DFT results

compound	functional	remark	result
a-Ta₀.₈Y₀.₁₄Zr₀.₀₆O₂.₃₃	r2SCAN with HSE06's shift	a learned potential made the glass	computed optical band gap (Tauc) 4.75 eV; refractive index (633 nm) 2.062
a-Zr₀.₃₉La₀.₃₁Al₀.₃O₁.₆₉₅	r2SCAN with HSE06's shift	a learned potential made the glass	computed optical band gap (Tauc) 5.38 eV; refractive index (633 nm) 2.005
amorphous Hf77Zr15Si8 oxide	r2SCAN with HSE06's shift	a learned potential made the glass	computed optical band gap (Tauc) 5.49 eV; refractive index (633 nm) 2.054
amorphous Ge20Sb12Te68	r2SCAN with HSE06's shift	a learned potential made the glass; this method failed a lab check: Tauc gap, between like materials	computed optical band gap (Tauc) 0.543 eV
a-Hf₀.₇La₀.₂₃Si₀.₀₇OxNy (N/(N+O) = 0.43)	r2SCAN with HSE06's shift	a learned potential made the glass	computed optical band gap (Tauc) 3.39 eV; refractive index (633 nm) 2.342
amorphous Zr36Al26Nb23Y15 oxide	r2SCAN with HSE06's shift	a learned potential made the glass	computed optical band gap (Tauc) 4.53 eV; refractive index (633 nm) 2.077
amorphous Bi39Al21W10Te30 oxide	r2SCAN with HSE06's shift	a learned potential made the glass	computed optical band gap (Tauc) 3.64 eV; refractive index (633 nm) 2.138
a-As₃₇Ge₁₃Sb₈Te₄₂	r2SCAN with HSE06's shift	a learned potential made the glass; this method failed a lab check: Tauc gap, between like materials	computed optical band gap (Tauc) 0.640 eV
amorphous B55Si45 oxide	r2SCAN with HSE06's shift	a learned potential made the glass	computed optical band gap (Tauc) 8.21 eV; refractive index (633 nm) 1.464
a-Al₀.₃₈Ge₀.₃₅Hf₀.₂₇O₁.₈₁	r2SCAN with HSE06's shift	a learned potential made the glass	computed optical band gap (Tauc) 4.96 eV; refractive index (633 nm) 1.818
a-B₀.₅₉Al₀.₄₁O₁.₅	r2SCAN with HSE06's shift	a learned potential made the glass	computed optical band gap (Tauc) 6.88 eV; refractive index (633 nm) 1.553
a-Si₀.₅₈B₀.₃₅Al₀.₀₇O₁.₇₉	r2SCAN with HSE06's shift	a learned potential made the glass	computed optical band gap (Tauc) 8.01 eV; refractive index (633 nm) 1.485
a-Ti₀.₅₂Si₀.₄₈O₂	r2SCAN with HSE06's shift	a learned potential made the glass	computed optical band gap (Tauc) 4.41 eV; refractive index (633 nm) 1.876
a-Zr₀.₈₁Hf₀.₁₄Si₀.₀₅OxNy (N/(N+O) = 0.35)	r2SCAN with HSE06's shift	a learned potential made the glass	computed optical band gap (Tauc) 3.39 eV; refractive index (633 nm) 2.415
amorphous Zr50Al28Hf16Nb6 oxide	r2SCAN with HSE06's shift	a learned potential made the glass	computed optical band gap (Tauc) 4.71 eV; refractive index (633 nm) 2.093
a-Ge₂₈Se₃₉Te₃₃	r2SCAN with HSE06's shift	a learned potential made the glass; this method failed a lab check: Tauc gap, between like materials	computed optical band gap (Tauc) 0.942 eV
a-Ta₀.₆₉Zn₀.₃₁O₂.₀₃₅	r2SCAN with HSE06's shift	a learned potential made the glass	computed optical band gap (Tauc) 4.70 eV; refractive index (633 nm) 2.084
a-Hf₀.₇₁Al₀.₂₉O₁.₈₅₅	r2SCAN with HSE06's shift	a learned potential made the glass	computed optical band gap (Tauc) 5.51 eV; refractive index (633 nm) 2.004
a-Al₀.₅₂Zr₀.₃₁Si₀.₁₇O₁.₇₄	r2SCAN with HSE06's shift	a learned potential made the glass	computed optical band gap (Tauc) 5.38 eV; refractive index (633 nm) 1.819
a-Si₀.₇₅Al₀.₂₅OxNy (N/(N+O) = 0.47)	r2SCAN with HSE06's shift	a learned potential made the glass	computed optical band gap (Tauc) 5.10 eV; refractive index (633 nm) 1.784
a-Al₀.₆₄Zr₀.₃₆O₁.₆₈	r2SCAN with HSE06's shift	a learned potential made the glass	computed optical band gap (Tauc) 5.48 eV; refractive index (633 nm) 1.893
amorphous La64Si20Hf16 oxide	r2SCAN with HSE06's shift	a learned potential made the glass	computed optical band gap (Tauc) 5.56 eV; refractive index (633 nm) 1.975
a-Si₄₈Te₅₂	r2SCAN with HSE06's shift	a learned potential made the glass; this method failed a lab check: Tauc gap, between like materials	computed optical band gap (Tauc) 1.12 eV
a-Si₀.₅₅Ca₀.₁₈Mg₀.₁₈Al₀.₀₉OxNy (N/(N+O) = 0.15)	r2SCAN with HSE06's shift	a learned potential made the glass	computed optical band gap (Tauc) 5.80 eV; refractive index (633 nm) 1.665